Relaxed structures from a DFT study of the aqueous equilibrium [Sr(C6H4O2)(H2O)6] ⇌ [Sr(C6H4O2)(OH)(H2O)5]⁻ + H⁺; ligand, in any protonation state: catecholate

They can include metastable forms and fragments. Learned potentials proposed many of the starting structures.

A dissolved species (6 C, 17 H, 9 O and 1 Sr atoms, charge -1, singlet), relaxed in B3LYP-D4 in a continuum of water:
33
pbc="F F F"
Sr -0.285 -0.262 1.328
O 1.152 -0.812 -0.665
C 1.017 -0.173 -1.824
C 1.742 -0.536 -2.977
C 1.601 0.154 -4.192
C 0.721 1.235 -4.278
C -0.016 1.617 -3.144
C 0.107 0.941 -1.918
O -0.605 1.298 -0.834
H 2.433 -1.383 -2.902
H 2.182 -0.159 -5.065
H 0.601 1.783 -5.217
H -0.712 2.461 -3.196
O -2.074 -1.557 2.96
O 0.86 2.199 1.146
O 2.107 -0.755 2.577
O -2.359 -0.601 -0.42
O -2.062 1.558 2.067
O 0.067 -2.848 0.511
O -0.009 -0.425 3.968
H -2.02 -2.52 3.039
H -1.346 -1.184 3.564
H 0.379 2.064 0.277
H 1.802 2.215 0.922
H 1.414 -0.655 3.315
H 2.434 -1.664 2.638
H -1.879 0.22 -0.732
H -3.236 -0.301 -0.137
H -2.304 2.228 1.409
H -2.909 1.237 2.414
H 0.712 -3.423 0.948
H 0.59 -2.295 -0.137
H -0.102 0.341 4.552

A dissolved species (6 C, 17 H, 9 O and 1 Sr atoms, charge -1, singlet), relaxed in B3LYP-D4 in a continuum of water:
33
pbc="F F F"
Sr -0.814 0.578 1.155
O 1.237 0.263 -0.102
C 1.616 -0.14 -1.296
C 2.35 0.672 -2.194
C 2.723 0.22 -3.466
C 2.378 -1.068 -3.889
C 1.659 -1.902 -3.019
C 1.291 -1.454 -1.753
O 0.551 -2.289 -0.943
H 2.617 1.681 -1.866
H 3.287 0.882 -4.129
H 2.663 -1.427 -4.88
H 1.376 -2.915 -3.32
O -1.881 -0.831 -0.794
O -3.069 -0.434 2.318
O 0.6 2.432 2.542
O -1.49 2.681 -0.414
O 0.2 -2.023 1.781
O 0.388 -0.013 3.363
O -2.937 2.041 1.62
H 0.607 -2.02 0.005
H -1.231 -1.532 -1.011
H -2.718 -1.296 -0.643
H -3.223 0.561 2.184
H -3.056 -0.574 3.275
H 0.69 1.561 3.047
H 1.49 2.653 2.229
H -2.21 2.615 0.298
H -1.933 2.515 -1.26
H -0.453 -2.667 2.094
H 0.339 -1.356 2.544
H -2.981 2.711 2.316
H -0.066 -0.125 4.21

A dissolved species (6 C, 13 H, 7 O and 1 Sr atoms, charge -1, singlet), relaxed in B3LYP-D4 in a continuum of water:
27
pbc="F F F"
Sr -0.907 0.707 0.779
O -0.292 -0.292 -1.466
C 0.894 -0.911 -1.511
C 1.404 -1.477 -2.693
C 2.651 -2.127 -2.73
C 3.413 -2.218 -1.565
C 2.927 -1.661 -0.369
C 1.682 -1.003 -0.3
O 1.214 -0.471 0.825
H 0.796 -1.399 -3.601
H 3.015 -2.555 -3.669
H 4.385 -2.72 -1.574
H 3.52 -1.73 0.55
O -3.484 1.517 1.288
O -0.564 2.955 -0.423
O -2.253 -1.421 -0.205
O -0.124 2.164 2.93
O -1.991 0.403 3.072
H -3.688 2.44 1.498
H -3.134 1.108 2.143
H -0.838 3.831 -0.11
H -0.465 3.046 -1.384
H -1.571 -1.178 -0.903
H -3.119 -1.331 -0.63
H -0.444 3.067 3.069
H -0.854 1.553 3.271
H -2.177 -0.298 3.71

A dissolved species (6 C, 13 H, 7 O and 1 Sr atoms, charge -1, singlet), relaxed in B3LYP-D4 in a continuum of water:
27
pbc="F F F"
Sr 0.952 -0.993 -0.263
O 0.349 1.453 -0.008
C -0.939 1.698 0.258
C -1.437 3.003 0.424
C -2.794 3.254 0.699
C -3.681 2.182 0.814
C -3.209 0.867 0.654
C -1.856 0.585 0.379
O -1.399 -0.656 0.23
H -0.732 3.836 0.331
H -3.144 4.283 0.82
H -4.74 2.358 1.026
H -3.9 0.022 0.744
O 2.039 0.474 1.691
O 1.467 -3.372 -1.071
O 1.063 -3.079 1.449
O 3.474 -1.751 -1.026
O 0.791 -0.407 -2.777
H 2.927 0.86 1.664
H 1.439 1.112 1.2
H 1.237 -4.077 -1.689
H 1.851 -3.237 1.99
H 1.257 -3.482 0.543
H 4.136 -1.995 -0.363
H 2.886 -2.564 -1.143
H 0.708 0.507 -3.09
H 1.252 -0.879 -3.487

A dissolved species with 12 outer waters (6 C, 41 H, 21 O and 1 Sr atoms, charge -1, singlet), relaxed in B3LYP-D4 in a continuum of water:
69
pbc="F F F"
Sr -0.056 -0.428 0.46
O 1.435 -0.959 -1.557
C 1.708 0.045 -2.404
C 2.715 -0.05 -3.38
C 2.989 1.012 -4.256
C 2.252 2.195 -4.166
C 1.242 2.311 -3.197
C 0.952 1.26 -2.313
O -0.002 1.356 -1.372
H 3.288 -0.98 -3.443
H 3.78 0.908 -5.005
H 2.457 3.03 -4.842
H 0.658 3.233 -3.113
O -2.021 -1.94 1.428
O 0.733 3.399 0.251
O 2.558 0.34 1.184
O -1.878 -0.619 -1.598
O -1.818 1.414 1.188
O 1.124 -2.785 1.044
O 0.624 -0.116 2.951
H -1.854 -2.862 1.116
H -1.88 -1.937 2.404
H 0.463 2.647 -0.34
H 1.711 3.329 0.316
H 2.052 0.141 2.02
H 3.083 -0.448 0.949
H -1.297 0.14 -1.835
H -2.767 -0.215 -1.462
H -2.007 1.999 0.423
H -2.67 0.955 1.351
H 1.335 -2.775 2.01
H 2.001 -2.747 0.604
H 0.653 0.719 3.438
O -0.98 5.282 -0.661
H -0.266 4.704 -0.284
H -1.355 5.747 0.101
O 1.168 -3.255 -2.804
H 1.632 -3.913 -2.265
H 1.31 -2.38 -2.324
O -4.214 0.835 -1.129
H -4.304 0.601 -0.181
H -3.648 1.637 -1.14
O 1.713 -2.377 3.703
H 2.674 -2.296 3.794
H 1.379 -1.442 3.523
O -1.524 -3.305 -2.236
H -0.575 -3.342 -2.508
H -1.686 -2.35 -2.065
O 3.433 -1.971 -0.24
H 4.11 -2.398 -0.784
H 2.75 -1.58 -0.875
O -4.154 -0.192 1.493
H -4.183 -0.047 2.468
H -3.523 -0.941 1.383
O -1.47 -1.263 4.01
H -1.166 -1.845 4.722
H -0.638 -0.797 3.649
O -1.122 -4.286 0.317
H -0.237 -3.913 0.527
H -1.295 -3.991 -0.612
O -2.22 2.813 -1.264
H -1.365 2.33 -1.451
H -1.95 3.741 -1.091
O 3.454 2.798 0.451
H 3.936 3.21 1.182
H 3.21 1.896 0.777
O -3.84 0.08 4.235
H -2.953 -0.359 4.232
H -3.666 0.997 4.495
